crystal & space group & case & theory & remark & result \\
\hline
wurtzite GaN & P63mc & interstitial F, charge -1, C3v symmetry, local vibrational mode: the 4th highest of 4 found about its light atoms, in a phonon gap & r2SCAN meta-GGA & further local modes may be missing & fractional contribution of the defect's fluorine atom to the kinetic energy of the mode 0.50; mode KE fraction on one Ga at 1.98 Å from defect F (max. of 3 values) 0.09; kinetic energy fraction of the mode localized on the 2nd largest contributor of the 3 Ga neighbors at 1.98 Å from the defect F 0.09; fraction of the mode's kinetic energy on a Ga atom 1.98 Å from the defect's F atom (3rd largest fraction among 3 such atoms) 0.09; tilt of the defect F atom's oscillation direction away from the c-axis 0 deg \\
alpha-quartz SiO2 & P3221 & B on Si's site next to F on O's site, charge 0, C1 symmetry, local vibrational mode: the 2nd highest of 5 & r2SCAN meta-GGA & - & fractional contribution of the defect's boron atom to the kinetic energy of the mode 0.53; fraction of the mode's kinetic energy on an O atom 1.37 Å from the defect's B (largest fraction among 3 such atoms) 0.16; kinetic energy distribution (KED) fraction for the 2nd most contributing of 3 O atoms located 1.37 Å from the defect B 0.15; KE(O)/KE(mode) for O at 1.37 Å from defect B (3rd highest ratio of 3 such atoms) 0.03; tilt of the defect B atom's oscillation direction away from the c-axis 70 deg \\
4H-SiC & - & H(i)-O(i) pair, 4H polytype, charge -1, Cs symmetry, local vibrational mode: the 2nd highest of 4 & r2SCAN meta-GGA & the structure may be metastable in r2SCAN & fractional contribution of the defect's hydrogen atom to the kinetic energy of the mode 0.94; tilt of the defect H atom's oscillation direction away from the c-axis 89 deg \\
diamond-cubic Ge & Fd-3m & interstitial O next to interstitial O, at the measured lattice, charge 0, Cs symmetry, local vibrational mode: the 4th highest of 4, shared by the defect's O and O & r2SCAN meta-GGA & - & fraction of the mode's kinetic energy on the other of the two defect O atoms 0.46; KE(O)/KE(mode) for one of the defect's two O atoms 0.24; fraction of the mode's kinetic energy on a Ge atom 1.80 Å from the defect's O atom (larger fraction of 2 such atoms) 0.12; mode KE fraction on one Ge (1.77 Å from defect O) 0.12; lesser of the fractional contributions to the mode kinetic energy from the 2 Ge neighbours 1.80 Å away from the O of the defect 0.07; displacement angle θ relative to ⟨111⟩ (other O of the two in the defect) 23 deg \\
sapphire (Al2O3) & - & H(i), charge +1, C1 symmetry, local vibrational mode: the highest of 3, mainly a stretch of O-H & r2SCAN meta-GGA & - & fractional contribution of the defect's hydrogen atom to the kinetic energy of the mode 0.94; fractional contribution to the kinetic energy of the mode from one oxygen atom located 1.00 Å from the defect hydrogen 0.06; tilt of the defect H atom's oscillation direction away from the c-axis 41 deg \\
monoclinic HfO2 & P21/c & C on O's site next to C on O's site, charge -1, at a 4-fold site of O and a 3-fold site of O, C1 symmetry, local vibrational mode: the only one, mainly a stretch of C-C & r2SCAN meta-GGA & - & fraction of the mode's kinetic energy on the other of the two defect C atoms 0.54; KE(C)/KE(mode) for one of the defect's two C atoms 0.46 \\
Si2N2O & Cmc21 & vacancy of Si next to interstitial H, charge -3, C1 symmetry, local vibrational mode: the only one, mainly a stretch of O-H & r2SCAN meta-GGA & - & fractional contribution of the defect's hydrogen atom to the kinetic energy of the mode 0.94; fractional contribution to the kinetic energy of the mode from one oxygen atom located 1.00 Å from the defect hydrogen 0.06 \\
cubic diamond (C) & - & H(i)-H(i) pair, charge 0, C3v symmetry, local vibrational mode: the 3rd highest of 3, a bend or wag of H across its bond to C, 2-fold degenerate & r2SCAN meta-GGA & - & proportion of the vibrational mode's kinetic energy carried by the defect H with the smaller separation from its closest C 0.92 \\
Si & - & C(Si)-H(i) pair, charge -1, C3v symmetry, local vibrational mode: the 4th highest of 4 & r2SCAN meta-GGA & - & fractional contribution of the defect's carbon atom to the kinetic energy of the mode 0.45; fraction of the mode's kinetic energy on a Si atom 1.95 Å from the defect's C atom (larger fraction of 2 such atoms) 0.11; mode KE fraction on one Si (1.96 Å from defect C) 0.10; lesser of the fractional contributions to the mode kinetic energy from the 2 Si neighbours 1.95 Å away from the C of the defect 0.10; fractional contribution of the defect's hydrogen atom to the kinetic energy of the mode 0.04; displacement angle θ relative to ⟨111⟩ (defect C) 3 deg \\
beta-Si3N4 & - & H(i), charge -1, Cs symmetry, local vibrational mode: the highest of 3 & r2SCAN meta-GGA & - & fractional contribution of the defect's hydrogen atom to the kinetic energy of the mode 0.97; tilt of the defect H atom's oscillation direction away from the c-axis 1 deg \\
ZnGaInO4 & P2/m, #10 & Mg(Zn)-Si(Ga) pair, Ga and Zn ordered in rows, charge +1, C1 symmetry, local vibrational mode: the highest of 4, mainly a stretch of O-Si & r2SCAN meta-GGA & - & fractional contribution to the kinetic energy of the mode from one oxygen atom located 1.63 Å from the defect silicon 0.53; fractional contribution of the defect's silicon atom to the kinetic energy of the mode 0.41 \\
MgO & - & C(O), charge -2, Oh symmetry, local vibrational mode: the only one, 3-fold degenerate & r2SCAN meta-GGA & - & fraction of the mode's kinetic energy on a Mg atom 2.06 Å from the defect's C atom (6th largest fraction among 6 such atoms) 0.02 \\
monoclinic ZrO2 & - & Si(Zr)-Ti(Zr) pair, charge 0, C1 symmetry, local vibrational mode: the 2nd highest of 3, mainly a stretch of O-Si & r2SCAN meta-GGA & the structure may be metastable in r2SCAN & KE(O)/KE(mode) for O at 1.66 Å from defect Si (higher ratio of 2 such atoms) 0.48; fractional contribution of the defect's silicon atom to the kinetic energy of the mode 0.19; fractional contribution to the kinetic energy of the mode from one oxygen atom located 1.64 Å from the defect silicon 0.14; KE(O)/KE(mode) for O at 1.66 Å from defect Si (lower ratio of 2 such atoms) 0.14 \\
β-Ga2O3 & C2/m & Be on Ga's site next to C on O's site, charge +3, at a 6-fold site of Ga and a 4-fold site of O, C1 but nearly Cs symmetry, local vibrational mode: the highest of 3, an asymmetric O-C-O stretch & r2SCAN meta-GGA & - & fractional contribution of the defect's carbon atom to the kinetic energy of the mode 0.68; KE(O)/KE(mode) for O at 1.29 Å from defect C (higher ratio of 2 such atoms) 0.17; KE(O)/KE(mode) for O at 1.29 Å from defect C (lower ratio of 2 such atoms) 0.13 \\
ZnO & - & S(O)-H(i) pair, charge +1, Cs symmetry, local vibrational mode: the 4th highest of 4 found about its light atoms, mostly of atoms other than the defect's H, in a phonon gap & r2SCAN meta-GGA & further local modes may be missing & fractional contribution to the kinetic energy of the mode from one oxygen atom located 0.98 Å from the defect hydrogen 0.63; mode KE fraction on one nearby S 0.10; mode KE fraction on one nearby Zn 0.07; fractional contribution of the defect's hydrogen atom to the kinetic energy of the mode 0.03 \\
argutite (GeO2) & - & Ga(Ge)-H(i) pair, charge 0, C1 symmetry, local vibrational mode: the highest of 3, mainly a stretch of O-H & r2SCAN meta-GGA & - & fractional contribution of the defect's hydrogen atom to the kinetic energy of the mode 0.94; fractional contribution to the kinetic energy of the mode from one oxygen atom located 0.98 Å from the defect hydrogen 0.06; tilt of the defect H atom's oscillation direction away from the c-axis 88 deg \\